At the transition-state theory on r2SCAN+rVV10 level, the etch step (*O)SiF3 + HCl(g) → *OH + SiClF3(g) (HCl breaking the last Si-O back bond; once the site has reacted with 2 HF) on amorphous SiO$_{2}$ slab carrying 4.1 F atoms per nm² of surface (at the Si that starts bonded to F at 1.56, F at 1.57, F at 1.57 and O at 1.60 Å, whose 1.60 Å bond breaks, 1.45 nm² cell) (remark: this method missed its lab check on barriers; one patch of a glass that a learned potential made; one site of one small amorphous model; the surface is metastable, as it has a lower form) shows a log10 reaction rate (s⁻¹ per free site, from gas, 1 Torr, 25 °C) of -16.0, a log10 reaction rate (s⁻¹ per free site, from gas, 1 Torr, 250 °C) of -8.3, a log10 reaction rate (s⁻¹ per free site, from gas, 1 Torr, 600 °C) of -4.1, a log10 of the rate constant in s⁻¹ for reaction from the adsorbed state at 25 °C of -9.7 and a log10 of the rate constant in s⁻¹ for reaction from the adsorbed state at 250 °C of -0.5.